According to HISS, Mg on Ga's site near the interface of amorphous Al2O3 on amorphous InGa3Zn2O8 (2.3 Å into the amorphous InGa3Zn2O8 from interface 1) (remark: one site in one model; the same calculation in HSE06 missed its lab check) has an Et − Ev (0/-1), a-InGa3Zn2O8 of 1.54 eV. At the r2SCAN meta-GGA level, O vacancy in the vicinity of the a-InGa3Zn2O8/a-HfO2 interface (0.7 Å into the a-InGa3Zn2O8 from interface 2) (remark: one site in one model; one charge is only metastable; the glass itself may hold the carrier; the same calculation in HSE06 missed its lab check) shows an Et − Ev (+1/0), a-InGa3Zn2O8 of 1.77 eV.